Computed values

Formula & Space group & Case & Theory & Remark & Average outward displacement of the defect's nearest neighbors [angstrom] & Largest displacement magnitude among host-lattice atoms [angstrom] \\
\hline
BaAuIn2Si & I4mm & neutral Si vacancy, 25-atom cell & r2SCAN & - & 0.404 & 0.404 \\
Rb4AuI2Cl & P2/m & neutral I vacancy (site 2 of 2), 32-atom cell & HSE06 & - & -0.048 & 0.052 \\
rhombohedral Zn$_5$Cd$_2$Te$_7$ & R3m, No. 160 & Va$_\text{Zn}$[0] (site 5 of 5), cell size N$_{atoms}$ = 42 & r2SCAN & - & -0.101 & 0.138 \\
monoclinic PtSTe & C2/m, No. 12 & Pt$_\text{S}$[0], cell size N$_{atoms}$ = 36 & r2SCAN+D3(BJ) & - & -0.014 & 0.159 \\
GaAlSeS & P-3m1 & neutral Ga vacancy, 32-atom cell & r2SCAN+D3(BJ) & - & -0.692 & 2.453 \\
Sc2FeAu & P4/mmm & neutral Fe-on-Au antisite, 32-atom cell & r2SCAN & doubtful: the cells may be in different spin or electronic states, so their differences needn't come from the stated change & -0.064 & 0.215 \\
LaYSeS & R3m & neutral Se vacancy, 28-atom cell & r2SCAN & - & -0.019 & 0.027 \\
trigonal MoTiCN & P-3m1, No. 164 & Va$_\text{Ti}$[0] (next to 6 N), cell size N$_{atoms}$ = 32 & r2SCAN & - & 0.065 & 0.111 \\
hexagonal Ti$_4$GeC$_2$P & P-6m2, No. 187 & Va$_\text{C}$[0], cell size N$_{atoms}$ = 32 & r2SCAN & - & 0.072 & 0.075 \\
tetragonal ordered Hf$_{0.75}$Ti$_{0.25}$Ir$_3$ & P4/mmm, No. 123 & Va$_\text{Hf}$[0] (site 2 of 2), cell size N$_{atoms}$ = 32 & r2SCAN & - & -0.096 & 0.192 \\
Zr2Ti3NbN6 & Pm & neutral Zr-on-Ti antisite (site 3 of 3), 24-atom cell & r2SCAN & - & 0.060 & 0.072 \\
Ga6AlAs4Sb3 & P1 & neutral Ga-on-Sb antisite (site 3 of 3), 28-atom cell & r2SCAN & - & -0.150 & 0.173 \\